First-principles data

Formula & Space group & experimental value & Functional & Result \\
\hline
LiI·H2O & Pmma & - & r2SCAN+D4 & conduction-band density of states effective mass 0.54 m₀; closest approach in energy of the next band to the lowest conduction band in the vicinity of the CBM 0.04 eV; lightest principal electron mass 0.36 m₀; electron effective mass in the heaviest direction 0.62 m₀; energy separation to the next conduction band at the CBM 0.04 eV; hole density-of-states effective mass 2.64 m₀ \\
rock-salt BaO & Fm-3m & BaO (phase not stated): electron mass 0.59 m_e (600 K, Hall mobility) & r2SCAN & conduction-band density of states effective mass 1.19 m₀; lightest principal electron mass 0.51 m₀; electron effective mass in the heaviest direction 0.51 m₀; energy separation to the next conduction band at the CBM 4.23 eV; hole density-of-states effective mass 3.82 m₀; mh* along the lightest direction 1.05 m₀ \\
SbCl3 (antimony trichloride) & Pnma & - & r2SCAN+D3 & conduction-band density of states effective mass 1.484 m₀; lightest principal electron mass 0.769 m₀; electron effective mass in the heaviest direction 2.292 m₀; energy separation to the next conduction band at the CBM 0.53 eV; hole density-of-states effective mass 3.649 m₀; mh* along the lightest direction 2.274 m₀ \\
Mn5Se4S & R-3m & - & r2SCAN+rVV10 & conduction-band density of states effective mass 3.21 m₀; lightest principal electron mass 1.22 m₀; electron effective mass in the heaviest direction 3.48 m₀; energy separation to the next conduction band at the CBM 0.05 eV; hole density-of-states effective mass 0.83 m₀; mh* along the lightest direction 0.32 m₀ \\
Cd2AuAlTe4 & I-42m & - & r2SCAN+rVV10 & conduction-band density of states effective mass 0.09 m₀; lightest principal electron mass 0.09 m₀; electron effective mass in the heaviest direction 0.10 m₀; energy separation to the next conduction band at the CBM 1.44 eV; hole density-of-states effective mass 0.73 m₀; mh* along the lightest direction 0.43 m₀ \\
Si12O23 & C2 & - & r2SCAN & conduction-band density of states effective mass 0.86 m₀; lightest principal electron mass 0.57 m₀; energy separation to the next conduction band at the CBM 0.22 eV; hole density-of-states effective mass 0.98 m₀; mh* along the lightest direction 0.48 m₀; splitting between the top two valence bands at the VBM 1.71 eV \\
AlGe2Se & P-3m1 & - & r2SCAN+rVV10 & conduction-band density of states effective mass 0.98 m₀; lightest principal electron mass 0.30 m₀; electron effective mass in the heaviest direction 0.44 m₀; energy separation to the next conduction band at the CBM 0.69 eV; hole density-of-states effective mass 1.45 m₀; mh* along the lightest direction 0.30 m₀ \\
KMn2SbSe & Cmcm & - & r2SCAN+rVV10 & conduction-band density of states effective mass 1.95 m₀; lightest principal electron mass 1.14 m₀; electron effective mass in the heaviest direction 1.59 m₀; energy separation to the next conduction band at the CBM 0.23 eV; hole density-of-states effective mass 3.02 m₀; mh* along the lightest direction 1.01 m₀ \\
Bi3SBr3 & C2/m & - & r2SCAN+rVV10 & conduction-band density of states effective mass 0.49 m₀; lightest principal electron mass 0.22 m₀; electron effective mass in the heaviest direction 4.01 m₀; energy separation to the next conduction band at the CBM 0.84 eV; hole density-of-states effective mass 1.43 m₀; mh* along the lightest direction 0.38 m₀ \\
Pb2ZrTiO6 (PZT 50/50) & I4mm & - & r2SCAN & conduction-band density of states effective mass 2.25 m₀; lightest principal electron mass 0.68 m₀; electron effective mass in the heaviest direction 35.42 m₀; energy separation to the next conduction band at the CBM 0.81 eV; hole density-of-states effective mass 1.00 m₀; mh* along the lightest direction 0.47 m₀ \\
AgI (silver iodide) & R3m & AgI (phase not stated): electron mass 0.53 m_e (weighted average over directions) & r2SCAN+D4 & conduction-band density of states effective mass 0.25 m₀; closest approach in energy of the next band to the lowest conduction band in the vicinity of the CBM 1.40 eV; lightest principal electron mass 0.25 m₀; electron effective mass in the heaviest direction 0.27 m₀; energy separation to the next conduction band at the CBM 1.47 eV; hole density-of-states effective mass 2.68 m₀ \\
MgZnGe2As4 & I-4 & - & r2SCAN+rVV10 & conduction-band density of states effective mass 0.08 m₀; lightest principal electron mass 0.09 m₀; electron effective mass in the heaviest direction 0.09 m₀; energy separation to the next conduction band at the CBM 0.68 eV; hole density-of-states effective mass 0.41 m₀; mh* along the lightest direction 0.27 m₀ \\
AsTeI & P3m1 & - & r2SCAN+D4 & conduction-band density of states effective mass 0.97 m₀; closest approach in energy of the next band to the lowest conduction band in the vicinity of the CBM 0.34 eV; lightest principal electron mass 0.51 m₀; electron effective mass in the heaviest direction 0.82 m₀; energy separation to the next conduction band at the CBM 0.38 eV; hole density-of-states effective mass 3.38 m₀ \\
BiS2 (bismuth disulfide) & C2/m & - & r2SCAN+D4 & conduction-band density of states effective mass 0.962 m₀; lightest principal electron mass 0.339 m₀; electron effective mass in the heaviest direction 1.793 m₀; energy separation to the next conduction band at the CBM 0.77 eV; hole density-of-states effective mass 1.024 m₀; mh* along the lightest direction 0.27 m₀ \\
LiInSi2O6 & C2/c & - & r2SCAN & conduction-band density of states effective mass 0.47 m₀; lightest principal electron mass 0.45 m₀; electron effective mass in the heaviest direction 0.52 m₀; energy separation to the next conduction band at the CBM 2.86 eV; hole density-of-states effective mass 7.50 m₀; mh* along the lightest direction 3.48 m₀ \\
BeZrN2 & P3m1 & - & r2SCAN & conduction-band density of states effective mass 3.43 m₀; lightest principal electron mass 0.53 m₀; electron effective mass in the heaviest direction 10.93 m₀; energy separation to the next conduction band at the CBM 3.85 eV; hole density-of-states effective mass 1.18 m₀; mh* along the lightest direction 0.44 m₀ \\